tetragonal Sr₂NaSiCl in P4mm by PET-MAD-S 1.6 (machine-learned potential) => lowest zone-center optical phonon frequency (negative if imaginary) 46.64 1/cm
hexagonal Mg₄SrBa in P6₃mc by PET-OMat-S (machine-learned potential) => lowest zone-center optical phonon frequency (negative if imaginary) 38.07 1/cm
hexagonal Zr₃WTe₈ in P6̄m2 by rVV10 => lowest zone-center optical phonon frequency (negative if imaginary) 10.39 1/cm
tetragonal PbMgS₂ in P4/mmm by PET-MAD-S 1.6 (machine-learned potential) => lowest zone-center optical phonon frequency (negative if imaginary) -102.2 1/cm